Simulation summary

c-hafnium(IV) nitride, manganese-on-hafnium substitution, substituted fraction x = 1/12 by PBEsol (remark: doubtful: the moment doesn't fit the electron count, so bands are partly filled on this k-mesh) => total spin magnetic moment of the cell 3.222 μB, highest spin magnetic moment among all atomic sites 3.005 μB
PtBiSe [P2_13], tungsten-on-bismuth substitution, substituted fraction x = 1/8 by rev-vdW-DF2 (remark: doubtful: it includes the strain energy of another functional's geometry) => substitution energy E_sub 2.58 eV
NbW3Mo8(010) surface [Cmmm], d_slab = 4.7 Å by PET-OMAD-S (machine-learned potential) => specific surface energy 3.79 J/m2
CdZn4Se4Te [R3m] by r2SCAN => ΔH_f -0.73 eV per atom